First-principles data

compound	symmetry	theory	result
LaPd2SbP	P4/nmm	DFT (r2SCAN)	nearest neighbours (Pd–P) 2.45 Å; nearest neighbours (Pd–Sb) 2.66 Å; nearest neighbours (La–P) 3.22 Å
Ti2Pd2Sn	Cmcm	DFT (r2SCAN)	nearest neighbours (Ti–Pd) 2.70 Å; nearest neighbours (Pd–Sn) 2.83 Å
BaCuF4	I4/mcm	DFT (r2SCAN)	nearest neighbours (Cu–F) 1.89 Å; nearest neighbours (Ba–F) 2.66 Å
Pt3Cu5	C2/m	DFT (r2SCAN)	nearest neighbours (Pt–Cu) 2.58 Å; nearest neighbours (Cu–Cu) 2.60 Å
Y3IrSe2	Fddd	DFT (r2SCAN)	nearest neighbours (Y–Ir) 2.76 Å; nearest neighbours (Y–Se) 2.92 Å
Ba2LaTaO6	Fm-3m	DFT (r2SCAN)	nearest neighbours (Ta–O) 1.99 Å; nearest neighbours (La–O) 2.36 Å; nearest neighbours (Ba–O) 3.08 Å
K2SnGeBr6	R3	r²SCAN+rVV10	nearest neighbours (Ge–Br) 2.59 Å; nearest neighbours (Sn–Br) 2.76 Å; nearest neighbours (K–Br) 3.26 Å
Cu2NpBr6	P2_1/c	r²SCAN+rVV10	nearest neighbours (Cu–Br) 2.34 Å; nearest neighbours (Np–Br) 2.78 Å
Hf6SnC	R-3	DFT (r2SCAN)	nearest neighbours (Hf–C) 2.25 Å; nearest neighbours (Hf–Sn) 3.10 Å
Pt2GaSn	P2_1/m	DFT (r2SCAN)	nearest neighbours (Pt–Ga) 2.57 Å; nearest neighbours (Pt–Sn) 2.75 Å
Ti6FeCo	Amm2	DFT (r2SCAN)	nearest neighbours (Ti–Co) 2.41 Å; nearest neighbours (Ti–Fe) 2.42 Å
LiPuSnCl6	P-31c	r²SCAN+rVV10	nearest neighbours (Li–Cl) 2.56 Å; nearest neighbours (Pu–Cl) 2.72 Å; nearest neighbours (Sn–Cl) 2.84 Å
La5Co2Cu	I4/mcm	DFT (r2SCAN)	nearest neighbours (Co–Co) 2.89 Å; nearest neighbours (La–Co) 2.94 Å; nearest neighbours (La–Cu) 3.33 Å
Rb3Ba2NpTe6	C2/m	r²SCAN+rVV10	nearest neighbours (Np–Te) 3.05 Å; nearest neighbours (Ba–Te) 3.46 Å; nearest neighbours (Rb–Te) 3.59 Å
Sr4Al3Ge	Pmm2	DFT (r2SCAN)	nearest neighbours (Al–Al) 2.63 Å; nearest neighbours (Al–Ge) 2.67 Å; nearest neighbours (Sr–Al) 3.38 Å; nearest neighbours (Sr–Ge) 3.39 Å
Mg5Au4In	P4/mmm	DFT (r2SCAN)	nearest neighbours (Mg–Au) 2.80 Å; nearest neighbours (Mg–In) 3.17 Å
CaNiSi2	P6_3/mmc	DFT (r2SCAN)	nearest neighbours (Ni–Si) 2.32 Å; nearest neighbours (Ca–Si) 3.01 Å
Dy6NiCl10	P-1	r²SCAN+rVV10	nearest neighbours (Dy–Ni) 2.56 Å; nearest neighbours (Dy–Cl) 2.65 Å
K3Ba2US6	C2/m	r²SCAN+rVV10	nearest neighbours (U–S) 2.65 Å; nearest neighbours (Ba–S) 3.12 Å; nearest neighbours (K–S) 3.14 Å
CuInSn	F-43m	DFT (r2SCAN)	nearest neighbours (Cu–In) 2.75 Å; nearest neighbours (Cu–Sn) 2.75 Å
Cs2HfCl4F2	C2/m	r²SCAN+rVV10	nearest neighbours (Hf–F) 1.97 Å; nearest neighbours (Hf–Cl) 2.47 Å; nearest neighbours (Cs–F) 2.99 Å
Ru3Se8	R-3	DFT (r2SCAN)	nearest neighbours (Se–Se) 2.40 Å; nearest neighbours (Ru–Se) 2.46 Å
La2Co12P7	P-6	DFT (r2SCAN)	nearest neighbours (Co–P) 2.12 Å; nearest neighbours (La–P) 2.91 Å
Hf4FeNiP2	Pm	DFT (r2SCAN)	nearest neighbours (Ni–P) 2.28 Å; nearest neighbours (Fe–P) 2.33 Å; nearest neighbours (Hf–Fe) 2.65 Å; nearest neighbours (Hf–Ni) 2.66 Å
CaPuV2O8	I-4m2	DFT (r2SCAN)	nearest neighbours (V–O) 1.71 Å; nearest neighbours (Pu–O) 2.31 Å; nearest neighbours (Ca–O) 2.36 Å
MnPt5Au2	I4/mmm	DFT (r2SCAN)	nearest neighbours (Mn–Pt) 2.74 Å; nearest neighbours (Pt–Pt) 2.74 Å; nearest neighbours (Au–Au) 2.80 Å
BaPt2Sn	Pnma	DFT (r2SCAN)	nearest neighbours (Pt–Sn) 2.63 Å; nearest neighbours (Ba–Pt) 3.34 Å
Na3HO	P2_1/m	DFT (r2SCAN)	nearest neighbours (Na–H) 2.24 Å; nearest neighbours (Na–O) 2.32 Å
CaIrVO6	C2/c	DFT (r2SCAN)	nearest neighbours (V–O) 1.80 Å; nearest neighbours (Ir–O) 1.89 Å; nearest neighbours (Ca–O) 2.35 Å
Co3Pd5	P4/mmm	DFT (r2SCAN)	nearest neighbours (Co–Pd) 2.61 Å
Ni3Cu2	R-3m	DFT (r2SCAN)	nearest neighbours (Ni–Ni) 2.45 Å; nearest neighbours (Cu–Cu) 2.48 Å
C7H12O10SZn	Cc	r²SCAN+rVV10	nearest neighbours (H–O) 0.98 Å; nearest neighbours (H–C) 1.08 Å; nearest neighbours (C–O) 1.27 Å; nearest neighbours (C–C) 1.38 Å; nearest neighbours (O–S) 1.46 Å; nearest neighbours (Zn–O) 2.05 Å